At the B3LYP-D4/C-PCM level, the transition state for hydrolysis of the In-N bond of the In(NH$_2$)$_2$(NH$_3$)-NHIn(NH$_2$)$_2$(NH$_3$) cluster model of InN in water (3 further explicit waters, in pure water, hydrolysis; at this point: In-N breaks) shows an internuclear distance of the scissile In–N bond to the leaving group of 3.050 angstrom and an absolute value of the imaginary frequency of 123 1/cm.

According to B3LYP-D4/C-PCM, the second transition state for In–N bond cleavage in InCl$_2$(H$_2$O)-NHIn(OH)$_2$(H$_2$O) (InN cluster model) by HCl in aqueous solution (3 further explicit waters, etchant at 1 mol/L, its parts already together, a path on which the metal first binds the new group; at this point: In-N breaks and 2 H transfers) has an internuclear distance of the scissile In–N bond to the leaving group of 2.982 angstrom and an absolute value of the imaginary frequency of 159 1/cm.

At the B3LYP-D4/C-PCM level, the intermediate minimum along the reaction coordinate for In–N scission by H$_3$PO$_4$ in the water-solvated InN model cluster In(OH)F(H$_2$O)-NHIn(OH)$_2$(H$_2$O) (3 further explicit waters, etchant at 1 mol/L, a path on which the metal first binds the new group; at this point: with the bond whole and a new group other than water on the metal) shows an internuclear distance of the scissile In–N bond to the leaving group of 2.182 angstrom.

At the ωB97X-D3(BJ) level, the protonolysis reaction InF$_3$ + (CH$_3$)$_3$CNH$_2$ → In((CH$_3$)$_3$CNH)F$_2$ + HF in the gas phase shows a length of the newly formed In–N bond in the first product of 1.99 angstrom, a MBO(In–N) for the new bond in the first product of 1.10, a Hirshfeld partial charge on the In atom of the first product of 0.81 e, a length of the newly formed H–F bond in the second product of 0.93 angstrom and a MBO(H–F) for the new bond in the second product of 0.97.